Calculated properties

model 3 of the SiO2/Si(001) interface, Si dangling bond (backed by three Si, a centre of the Pb family) with P in place of the Si near the interface, 0.9 Å deep in Si, measured from interface 1 by DFT-HSE06 (remark: one site in one model; shallow levels aren't counted) -> stable charge state throughout the Si band gap 0.00 e